Calculated properties

1. Ag2HgO2 (space group P43212): r2SCAN theoretical least direct gap 0.69 eV
2. Th₃PaAl₄ (space group Pm): r2SCAN density 8.24 g/cm³, cohesive energy 5.07 eV/atom, states at Fermi level 0.922 per eV per atom